Calculated properties

Crystal	Space group	System	Functional	Remark	Result
MoW3Nb3	Cm, no. 8	-	HISS	-	DOS near E_F (about ±0.4 eV) 0.528 states/eV per atom
Ga2Ag2Se3Po	C2, no. 5	neutral Po vacancy defect (Vac_Po), 32-atom cell, from the pure elements	r²SCAN	-	E_f 1.49 eV
TiZrHf2Te8	-	neutral Hf vacancy defect (Vac_Hf) in a sheet, 36-atom cell	r²SCAN	-	DOS near E_F (about ±0.4 eV) 0.348 states/eV per atom
Pb2CsF5(100) slab	I4/mmm, no. 139	11.8 Å film	r2SCAN+rVV10	doubtful: the cell's symmetry or starting geometry may have kept it from a lower structure	CBM depth below vacuum 1.51 eV
MnCdBr4	R-3m, no. 166	Au-for-Mn substitution (Au_Mn), 1 in 4	HSE	doubtful: the moment doesn't fit the electron count, so bands are partly filled on this k-mesh	calculated largest energy gap near the Fermi level 2.486 eV; calculated HOMO-LUMO energy gap ΔE_HL 0.000 eV; total spin moment m_s of the cell 15 μB; maximum local spin moment 4.578 μB
Nb2ZrHfS8	C2/m, no. 12	neutral S vacancy defect (Vac_S) (site 4 of 4), 24-atom cell	r2SCAN+D3(BJ)	-	average outward breathing displacement of the defect's nearest neighbours 0.009 angstrom; maximum host-atom displacement Δr_max 0.086 angstrom
MoZrGe	Pnma, no. 62	-	mBEEF	doubtful: it includes the strain energy of another functional's geometry	formation energy -0.65 eV atom⁻¹
Y5Ge3	P63/mcm	Cr substituting for Ge, 1 in 12	HSE	doubtful	total spin moment m_s of the cell 5.233 μB
ZnNi3C	Pm-3m, no. 221	Al-for-Zn substitution (Al_Zn), 1 in 8	LDA	-	DOS near E_F (about ±0.4 eV) 0.677 states/eV per atom
Ga3AlP2As2	P-1, no. 2	-	PET-OMAD-S (machine-learned potential)	-	formation energy -0.23 eV atom⁻¹
Nb4Ru	C2/m	-	MACE-MPA-0 (machine-learned potential)	-	bulk modulus B_0 227 GPa
γ-GaSe	R3m	Ta substituting for Ga (site 2 of 2), 1 in 14	r²SCAN	-	total spin moment m_s of the cell 2 μB; maximum local spin moment 1.090 μB